r2SCAN predicts that tetragonal Ti9PtO20 [I-4, #82] has a shear modulus G of 62 GPa and a Young's modulus (Y) of 169 GPa.
r2SCAN+rVV10 gives Rb2BaO2 [P-3m1] a shear modulus G of 13 GPa and a Young's modulus (Y) of 34 GPa.